Si(100)-(2×1), with one OH and one H on each dimer, and every OH on the same side of the row, C atom (in C5H8O2; bonded to 3 H and C; one of 2 alike) of reacted acetylacetone (enol) (inserted into a surface Si-Si bond), coverage 0.85 per nm² by r²SCAN ΔSCF on r²SCAN+rVV10 geometries (remark: not checked against measurements; other products may be lower) => C 1s binding energy shift relative to C bonded to 3 H and C in gas-phase Hacac (1.50 Å from its heavy neighbor) -1.86 eV, initial-state part of the C 1s shift (relative to C bonded to 3 H and C in gaseous Hacac, 1.50 Å from its heavy neighbour) -0.05 eV, final-state (screening) part of the C 1s shift (relative to C bonded to 3 H and C in gaseous Hacac, 1.50 Å from its heavy neighbour) -1.81 eV
Te-doped GaAs (F-43m, 6.9×10²⁰ cm⁻³, 3.12% of As sites substituted), regularly spaced neutral dopants, constrained to the pristine r2SCAN cell, no SO coupling by HSE06 on r²SCAN geometries (remark: this method missed its lab check) => computed Δ(E_C − E_V) of the pristine host with the same density n of jellium-compensated electrons -0.016 eV
isolated neutral Ca–La atom pair, lowest electronic state found, relative to the separated-atom limit by scalar-relativistic r²SCAN (remark: not checked against measurements; r2SCAN's free La atom has a configuration that isn't the lowest in CCSD(T)) => interatomic potential energy U(r) at r = 1.6 Å 18.82 eV, interatomic potential energy U(r) at r = 1.8 Å 8.774 eV, interatomic potential energy U(r) at r = 2 Å 3.795 eV, interatomic potential energy U(r) at r = 2.2 Å 1.472 eV, interatomic potential energy U(r) at r = 2.4 Å 0.391 eV, interatomic potential energy U(r) at r = 2.6 Å -0.261 eV
amorphous Si3N4 with 4.3×10¹⁴ cm⁻² NH2 and 4.3×10¹⁴ cm⁻² NH, reaction [C2H3O2]* + Hf(NEtMe)4 → NEtMe* + [C2H3O2]Hf(NEtMe)3 (Hf(NEtMe)4 = tetrakis(ethylmethylamido)hafnium) at a full inhibitor layer of acetic acid (bound by AcOH + NH2* → C2H3O2* + NH3; 4.3 per nm²), less one molecule per cell,, 1.16 nm² of surface per supercell by HSE06-D3(BJ)//r²SCAN+rVV10 (remark: not checked against measurements; its edge-sharing tetrahedra may be unusually reactive; one patch of a glass that a learned potential made; the slab has a lower form) => reaction energy from the separated reactants to the adsorbed products -1.65 eV, overall reaction energy, separated reactants to separated products -0.68 eV